| Crystal | Space group | Case | Functional | Result |
|---|---|---|---|---|
| orthorhombic Ta3NaO8 | No. 59 | uniaxial ε_[010] = +2.4%, ε_⊥ = 0 | PBEsol | ΔE vs. the undeformed cell 2.969 meV/atom; uniaxial tensile stress (negative in compression) 3.062 GPa |
| GeSe | - | sheet, +1.6% biaxial strain in its plane | PET-OMAD-S (machine-learned potential) | ΔE vs. the undeformed cell 3.911 meV/atom; average in-plane stress σ_2D (+ tensile, − compressive) 0.927 N/m |
| orthorhombic Ni2Pd3PtFe2 | No. 38 | under uniaxial strain of +2.4% in the [010] direction | PET-OMat-S (machine-learned potential) | ΔE vs. the undeformed cell 3.311 meV/atom; uniaxial tensile stress (negative in compression) 3.380 GPa |
| B2 AlRu | No. 221 | under uniaxial strain of +1.2% in the [110] direction | PET-MAD-S 1.6 (machine-learned potential) | ΔE vs. the undeformed cell 1.566 meV/atom; uniaxial tensile stress (negative in compression) 3.253 GPa |
| hexagonal SbI3 | No. 173 | under uniaxial strain of -3.6% in the [11-20] direction | rev-vdW-DF2 | ΔE vs. the undeformed cell 3.896 meV/atom; uniaxial tensile stress (negative in compression) -0.841 GPa |
| Ga3AlPAs3 | Amm2 | +1.6% uniaxial strain along [010] | PET-OMAD-S (machine-learned potential) | ΔE vs. the undeformed cell 1.771 meV/atom; uniaxial tensile stress (negative in compression) 1.599 GPa |
| MoS2 | - | sheet, biaxial strain ε_∥ = +1.5% | REBO (force field) | ΔE vs. the undeformed cell 7.929 meV/atom; average in-plane stress σ_2D (+ tensile, − compressive) 2.842 N/m |
| trigonal SiC2 | No. 164 | (0001)-plane biaxial strain: +1%, cell clamped out of plane | Tersoff (force field) | ΔE vs. the undeformed cell 29.94 meV/atom; average of the two in-plane principal stresses (tension taken as positive) 33.33 GPa |
| tetragonal Hf2ZrSr3O9 | No. 123 | (110) biaxial strain, ε = -1.5% | r2SCAN | ΔE vs. the undeformed cell 7.248 meV/atom; average of the two in-plane principal stresses (tension taken as positive) -5.472 GPa |
| tetragonal In2PAs | No. 115 | under uniaxial strain of +3% in the [100] direction | PBE | ΔE vs. the undeformed cell 5.161 meV/atom; uniaxial tensile stress (negative in compression) 2.113 GPa |
| trigonal ZnSiN2 | No. 156 | (0001) biaxial strain, ε = +2.25% | PBE | ΔE vs. the undeformed cell 12.16 meV/atom; average of the two in-plane principal stresses (tension taken as positive) 7.879 GPa |
| half-Heusler SnPtTi | - | (001) biaxial strain, ε = +1.5% | CHGNet 0.3.0 (machine-learned potential) | ΔE vs. the undeformed cell 1.337 meV/atom; average of the two in-plane principal stresses (tension taken as positive) 0.949 GPa |